Computed values

crystal; symmetry; functional; calculated energy band gap [eV]
Zn2CdBe3Se6; #156; DFT-LDA; 1.34